Calculated properties

When Sc2FeRuRh4B2 (P4/mbm) is calculated with DFT (r2SCAN), the shear modulus of elasticity is 113 GPa, the E is 289 GPa, the Poisson ratio is 0.28, the density is 8.66 g/cm³, the incompressibility K is 217 GPa and the elastic anisotropy (universal index) is 0.03.